Simulation summary

Task: estimate the r²SCAN+rVV10 result for HgS₃Sn in P2₁/m, #11.
Answer: bulk modulus 43 GPa

Task: estimate the r²SCAN result for FeRh₄Si₂ in R3̄m, #166.
Answer: bulk modulus 227 GPa